Computed values

Si: the Si(001) surface with 1 C, 2 O and 3 H added, structure cddf4f | PBEsol | energy from the start -0.34 eV